First-principles data

Q: What does HSE06 give for the (100) facet of ZrNiSi2 [Cmcm, No. 63] (film thickness 9.2 Å)?
A: The WF is 4.34 eV.

Task: estimate the HSE06 result for the (010) facet of GaAlS2Se [Cm, No. 8] (film thickness 11.2 Å).
Answer: calculated bandgap 2.92 eV

Task: estimate the MS1 result for TaNb2Mn3 [P4/mmm].
Answer: density of electronic states g(E) within roughly 0.4 eV on either side of the Fermi level 0.325 states/eV per atom

Q: What does HSE06 give for La5Sn2Ge [Pbam, No. 55]?
A: The density of electronic states g(E) within roughly 0.4 eV on either side of the Fermi level is 0.752 states/eV per atom.

Task: estimate the r²SCAN result for IrGeSe [P2_1, No. 4] (remark: doubtful).
Answer: harmonic average of the effective mass of holes over crystal directions 0.600 mₑ

Q: What does rMS-RPBEl give for the (11-20) facet of MgZn3Se3Te [R3m, No. 160] (film thickness 10.3 Å)?
A: The calculated minimum direct band gap is 2.046 eV.

Q: What does HSE06 give for the (001) facet of Ti3Zn2O [P4_132, No. 213] (film thickness 8.4 Å) (remark: doubtful: it includes the strain energy of another functional's geometry)?
A: The surface energy is 2.01 J/m2.

Q: What does DD-r2SCANH give for a neutral K vacancy (3-fold site) in K2PbSnAs2 [P3m1] (24-atom cell) (remark: doubtful: the moment doesn't fit the electron count, so bands are partly filled on this k-mesh)?
A: The calculated widest gap in the density of states around E_F is 0.474 eV, the calculated HOMO-LUMO gap is 0.000 eV, the total spin magnetic moment of the cell is 0.501 μ_B and the highest spin moment of any atom is 0.037 μ_B.

Q: What does HSEsol give for the (0001) facet of Ni3Au2In2 [R-3m, No. 166] (film thickness 13.3 Å) (remark: doubtful)?
A: The WF is 4.44 eV.

Task: estimate the HISS result for BaSrCrO4 [P2_1/m, No. 11].
Answer: highest spin moment of any atom 1.620 μ_B

Task: estimate the HISS result for the (11-20) surface of RaCa2As2 [P-3m1] (4.9 Å film).
Answer: calculated bandgap 1.74 eV

Task: estimate the r²SCAN result for an As substitutional on Te in Cd3HgSe2Te2 [Amm2, No. 38] (on 1 of 8 sublattice sites).
Answer: ΔE_sub 1.46 eV